{"formula": "a-InGaZnO4", "case": "reaction Zn-O + H2O → Zn-OH + H-O of one molecule with one Zn-O bond, at one 2.05 Å bond picked for a low transition state, with the attacked Zn bonded to 4 O, and the leaving O to 2 Ga and 2 Zn at angles of 99°, 113° and 126° to the bond, in the product", "xc": "r2SCAN+rVV10", "remark": "a learned potential made the glass; other bonds change too", "Bader charge on Zn at the site of attack [e]": 1.30, "net Bader charge on the departing O [e]": -1.34, "Bader charge q of the O from the incoming molecule [e]": -1.30, "net Bader charge on the transferring H [e]": 0.65}
{"formula": "OH-terminated amorphous SiO2 (4.1 OH nm⁻²)", "case": "reaction O-H* + Si2H6 → O-SiH2(SiH3)* + H2 (first ligand exchange), in-plane supercell area of 1.45 nm²", "xc": "transition-state theory on RPBE//r2SCAN+rVV10", "remark": "r2SCAN+rVV10 missed its lab check on barriers; one patch of a glass that a learned potential made", "common logarithm of the reaction rate in s⁻¹ per open site under 1 Torr of reactant gas at 100 °C": -25.4, "common logarithm of the reaction rate in s⁻¹ per open site under 1 Torr of reactant gas at 200 °C": -19.9, "common logarithm of the reaction rate in s⁻¹ per open site under 1 Torr of reactant gas at 300 °C": -16.3, "common logarithm of the reaction rate in s⁻¹ per open site under 1 Torr of reactant gas at 400 °C": -13.8}